compound & case & method & energy relative to the unstrained structure [meV/atom] & uniaxial stress (tension positive) [GPa] \\
\hline
stishovite (SiO2) & +2% axial strain in the [110] direction & DFT-PBEsol & 5.077 & 10.16 \\